Computed values

cubic Th3P4-type trititanium tetranitride was studied in PET-OMat-S (machine-learned potential), where its average volume per atom equals 9.1 Å3/atom.
Within MS-PBEl, Mn2CoGa in F-43m (biaxially strained by +1.6% in the (111) plane) is found to have an average volume per atom of 13.1 Å3/atom.